First-principles data

| Compound | Space group | System | Functional | Remark | net reaction energy per atom removed [eV] |
|---|---|---|---|---|---|
| bulk Al₂O₃ crystal | R-3c | etch reaction 1/2 Al2O3(s) + 3 HCl(g) + 2 pyridine(g) → AlCl3(py)2(g) + 1.5 H2O(g) (py = pyridine) | ωB97M-V//r2SCAN+rVV10 | only r2SCAN+rVV10 has a lab check's verdict | -0.92 |